DFT results

rev-vdW-DF2//r2SCAN+rVV10 gives the removal of one surface atom as InCl3(g) on otherwise bare In2O3(111) slab in the bixbyite structure carrying 3.4 adsorbed HCl per nm² (surface area of 1.78 nm² per cell) (remark: not checked against measurements; an upper bound) a removal energy at the easiest site found, with any ligands taken from the surface of 3.31 eV.
rev-vdW-DF2//r2SCAN+rVV10 predicts that the removal of one surface atom as NH3(g) on initially bare TiN(100), after adsorbing 22.4 H per nm² (0.71 nm² cell) (remark: not checked against measurements; a rebuilt layer, which a real surface needn't reach; an upper bound) has a removal energy at the easiest site found, with any ligands taken from the surface of 1.08 eV.
r2SCAN+rVV10 predicts that the removal of one surface atom as GaF3(g) on rearranged form of bare β-Ga2O3(010), after adsorbing 10.2 HF per nm² (1.37 nm² cell) (remark: not checked against measurements; a rebuilt layer, which a real surface needn't reach; an upper bound) has a removal energy at the easiest site found, with any ligands taken from the surface of 5.31 eV.
r2SCAN+rVV10 gives the removal of one surface atom as Ru(g) on O-covered RuAl(110) at a coverage of 23.9 O atoms/nm², starting from the clean surface (surface area of 1.00 nm² per cell) (remark: not checked against measurements; a rebuilt layer, which a real surface needn't reach; an upper bound; r2SCAN+rVV10's magnetism here may be an artefact) a removal energy at the easiest site found, with any ligands taken from the surface of 8.21 eV.